{"formula": "Ba₁₀Bi₇Sb₃O₃₀", "sg": "No. 2", "case": "Cl_{O}, site 2i at 0.37 0.57 0.12, in the growth that favours it most", "xc": "r2SCAN with HSE06 band edges", "remark": "further charges may be stable", "formation energy with Fermi level in mid gap [eV]": 2.88}